First-principles data

1. Rb2TeI6 [Fm-3m], electrons: HSE06 + spin-orbit coupling Seebeck coefficient at 600 K (doping 1e+18 per cm³) -538 μV/K, Seebeck coefficient at 600 K (doping 1e+19 per cm³) -341 μV/K, Seebeck coefficient at 600 K (doping 1e+20 per cm³) -160 μV/K, Seebeck coefficient at 600 K (doping 1e+21 per cm³) -37 μV/K
2. AgCd₂AlS₄ [I4̄2m], hole transport: HSE06 + spin-orbit coupling Seebeck coefficient at 600 K (doping 1e+18 per cm³) 796 μV/K, Seebeck coefficient at 600 K (doping 1e+19 per cm³) 598 μV/K, Seebeck coefficient at 600 K (doping 1e+20 per cm³) 399 μV/K, Seebeck coefficient at 600 K (doping 1e+21 per cm³) 201 μV/K
3. orthorhombic Ga2Se3 [Imm2], electrons: HSE06 + spin-orbit coupling Seebeck coefficient at 600 K (doping 1e+18 per cm³) -363 μV/K, Seebeck coefficient at 600 K (doping 1e+19 per cm³) -181 μV/K, Seebeck coefficient at 600 K (doping 1e+20 per cm³) -102 μV/K
4. YBiSn₂O₇ [Imma], n-type conduction: HSE06 + spin-orbit coupling Seebeck coefficient at 600 K (doping 1e+18 per cm³) -540 μV/K, Seebeck coefficient at 600 K (doping 1e+19 per cm³) -345 μV/K, Seebeck coefficient at 600 K (doping 1e+20 per cm³) -171 μV/K, Seebeck coefficient at 600 K (doping 1e+21 per cm³) -71 μV/K
5. BaAg₂GeSeS₃ [Cm], n-type conduction: r2SCAN + spin-orbit coupling (remark: The undoped crystal's own electrons and holes change the coefficient by 10 μV/K or more up to 10¹⁸ per cm³ at 900 K, and the second set's often at heavier doping and lower temperature too. Those values hang on the gap, and on giving electrons and holes the same relaxation time. r2SCAN usually makes a gap too narrow. HSE06 gives these bands a gap of 1.44 eV) Seebeck coefficient at 600 K (doping 1e+18 per cm³) -394 μV/K, Seebeck coefficient at 600 K (doping 1e+19 per cm³) -205 μV/K, Seebeck coefficient at 600 K (doping 1e+20 per cm³) -74 μV/K
6. LaAgOS [P4/nmm], n-type conduction: r2SCAN + spin-orbit coupling Seebeck coefficient at 600 K (doping 1e+18 per cm³) -465 μV/K, Seebeck coefficient at 600 K (doping 1e+19 per cm³) -272 μV/K, Seebeck coefficient at 600 K (doping 1e+20 per cm³) -109 μV/K
7. ZnAs2 [P21/c], electrons: HSE06 + spin-orbit coupling Seebeck coefficient at 600 K (doping 1e+18 per cm³) -407 μV/K, Seebeck coefficient at 600 K (doping 1e+19 per cm³) -230 μV/K, Seebeck coefficient at 600 K (doping 1e+20 per cm³) -142 μV/K, Seebeck coefficient at 600 K (doping 1e+21 per cm³) -68 μV/K
8. Mg₂TeSe [P3m1], hole transport: HSE06 + spin-orbit coupling Seebeck coefficient at 600 K (doping 1e+18 per cm³) 569 μV/K, Seebeck coefficient at 600 K (doping 1e+19 per cm³) 372 μV/K, Seebeck coefficient at 600 K (doping 1e+20 per cm³) 180 μV/K, Seebeck coefficient at 600 K (doping 1e+21 per cm³) 53 μV/K
9. Al₃O₃(PO₄) [R3m], n-type conduction: HSE06 + spin-orbit coupling Seebeck coefficient at 600 K (doping 1e+18 per cm³) -475 μV/K, Seebeck coefficient at 600 K (doping 1e+19 per cm³) -280 μV/K, Seebeck coefficient at 600 K (doping 1e+20 per cm³) -111 μV/K
10. CdP₄ [P2₁/c], n-type conduction: HSE06 + spin-orbit coupling Seebeck coefficient at 600 K (doping 1e+18 per cm³) -582 μV/K, Seebeck coefficient at 600 K (doping 1e+19 per cm³) -386 μV/K, Seebeck coefficient at 600 K (doping 1e+20 per cm³) -201 μV/K, Seebeck coefficient at 600 K (doping 1e+21 per cm³) -67 μV/K
11. Li₂Nb₄O₁₁ [C2/m], n-type conduction: r2SCAN + spin-orbit coupling Seebeck coefficient at 600 K (doping 1e+18 per cm³) -668 μV/K, Seebeck coefficient at 600 K (doping 1e+19 per cm³) -470 μV/K, Seebeck coefficient at 600 K (doping 1e+20 per cm³) -271 μV/K, Seebeck coefficient at 600 K (doping 1e+21 per cm³) -81 μV/K
12. SrInAsO [P63mc], holes: HSE06 + spin-orbit coupling Seebeck coefficient at 600 K (doping 1e+18 per cm³) 517 μV/K, Seebeck coefficient at 600 K (doping 1e+19 per cm³) 323 μV/K, Seebeck coefficient at 600 K (doping 1e+20 per cm³) 158 μV/K, Seebeck coefficient at 600 K (doping 1e+21 per cm³) 71 μV/K
13. Ba2YCu5S6 [C2/m], electrons: HSE06 + spin-orbit coupling Seebeck coefficient at 600 K (doping 1e+18 per cm³) -572 μV/K, Seebeck coefficient at 600 K (doping 1e+19 per cm³) -373 μV/K, Seebeck coefficient at 600 K (doping 1e+20 per cm³) -177 μV/K, Seebeck coefficient at 600 K (doping 1e+21 per cm³) -58 μV/K
14. AgMgGaSe₃ [Cm], hole transport: HSE06 + spin-orbit coupling Seebeck coefficient at 600 K (doping 1e+18 per cm³) 647 μV/K, Seebeck coefficient at 600 K (doping 1e+19 per cm³) 448 μV/K, Seebeck coefficient at 600 K (doping 1e+20 per cm³) 252 μV/K, Seebeck coefficient at 600 K (doping 1e+21 per cm³) 74 μV/K
15. BaAgSeF [P4/nmm], n-type conduction: r2SCAN + spin-orbit coupling Seebeck coefficient at 600 K (doping 1e+18 per cm³) -449 μV/K, Seebeck coefficient at 600 K (doping 1e+19 per cm³) -256 μV/K, Seebeck coefficient at 600 K (doping 1e+20 per cm³) -97 μV/K
16. half-Heusler YPdBi [F4̄3m], n-type conduction: HSE06 + spin-orbit coupling Seebeck coefficient at 600 K (doping 1e+18 per cm³) -7 μV/K, Seebeck coefficient at 600 K (doping 1e+19 per cm³) -71 μV/K, Seebeck coefficient at 600 K (doping 1e+20 per cm³) -237 μV/K, Seebeck coefficient at 600 K (doping 1e+21 per cm³) -92 μV/K
17. In2Te2Se [Cc], electrons: r2SCAN + spin-orbit coupling Seebeck coefficient at 600 K (doping 1e+18 per cm³) -381 μV/K, Seebeck coefficient at 600 K (doping 1e+19 per cm³) -210 μV/K, Seebeck coefficient at 600 K (doping 1e+20 per cm³) -142 μV/K, Seebeck coefficient at 600 K (doping 1e+21 per cm³) -78 μV/K
18. Rb₃TlO₃ [P2₁/c], hole transport: HSE06 + spin-orbit coupling (remark: The holes are so heavy that they may hop rather than move in bands, which the calculation assumes) Seebeck coefficient at 600 K (doping 1e+18 per cm³) 802 μV/K, Seebeck coefficient at 600 K (doping 1e+19 per cm³) 603 μV/K, Seebeck coefficient at 600 K (doping 1e+20 per cm³) 405 μV/K, Seebeck coefficient at 600 K (doping 1e+21 per cm³) 206 μV/K
19. CsBi₂Br₇ [P1̄], hole transport: r2SCAN + spin-orbit coupling (remark: The holes are so heavy that they may hop rather than move in bands, which the calculation assumes) Seebeck coefficient at 600 K (doping 1e+18 per cm³) 763 μV/K, Seebeck coefficient at 600 K (doping 1e+19 per cm³) 565 μV/K, Seebeck coefficient at 600 K (doping 1e+20 per cm³) 366 μV/K, Seebeck coefficient at 600 K (doping 1e+21 per cm³) 168 μV/K
20. HoRh₃C [Pm3̄m], hole transport: r2SCAN + spin-orbit coupling (remark: The undoped crystal's own electrons and holes change the coefficient by 10 μV/K or more up to 10²⁰ per cm³ at 300 K, up to 10²¹ at 600 K and up to 10²¹ at 900 K, and the second set's often at heavier doping and lower temperature too. Those values, of which some even have their sign reversed, hang on the overlap, and on giving electrons and holes the same relaxation time. r2SCAN can close a real gap. In the DFT code and without spin-orbit coupling, HSE06 gives these bands no gap) Seebeck coefficient at 600 K (doping 1e+18 per cm³) -12 μV/K, Seebeck coefficient at 600 K (doping 1e+19 per cm³) -12 μV/K, Seebeck coefficient at 600 K (doping 1e+20 per cm³) -9 μV/K, Seebeck coefficient at 600 K (doping 1e+21 per cm³) 32 μV/K
21. BaMgF4 [Cmcm], holes: r2SCAN + spin-orbit coupling (remark: The holes are so heavy that they may hop rather than move in bands, which the calculation assumes) Seebeck coefficient at 600 K (doping 1e+18 per cm³) 900 μV/K, Seebeck coefficient at 600 K (doping 1e+19 per cm³) 702 μV/K, Seebeck coefficient at 600 K (doping 1e+20 per cm³) 504 μV/K, Seebeck coefficient at 600 K (doping 1e+21 per cm³) 308 μV/K
22. MgZn₃Se₄ [I4̄2m], hole transport: HSE06 + spin-orbit coupling Seebeck coefficient at 600 K (doping 1e+18 per cm³) 621 μV/K, Seebeck coefficient at 600 K (doping 1e+19 per cm³) 423 μV/K, Seebeck coefficient at 600 K (doping 1e+20 per cm³) 234 μV/K, Seebeck coefficient at 600 K (doping 1e+21 per cm³) 94 μV/K
23. Y₂MgZrO₆ [P2₁/c], hole transport: r2SCAN + spin-orbit coupling Seebeck coefficient at 600 K (doping 1e+18 per cm³) 778 μV/K, Seebeck coefficient at 600 K (doping 1e+19 per cm³) 580 μV/K, Seebeck coefficient at 600 K (doping 1e+20 per cm³) 383 μV/K, Seebeck coefficient at 600 K (doping 1e+21 per cm³) 197 μV/K
24. BaSe₂F₁₀ [C2/c], hole transport: r2SCAN + spin-orbit coupling Seebeck coefficient at 600 K (doping 1e+18 per cm³) 799 μV/K, Seebeck coefficient at 600 K (doping 1e+19 per cm³) 601 μV/K, Seebeck coefficient at 600 K (doping 1e+20 per cm³) 402 μV/K, Seebeck coefficient at 600 K (doping 1e+21 per cm³) 201 μV/K